Calculated properties

According to r²SCAN, a (041)-oriented K<sub>3</sub>Tl<sub>3</sub>Bi<sub>2</sub> surface (space group Cmcm) (remark: perhaps lowered by a distortion) has a surface energy per unit area of 0.21 J m-2.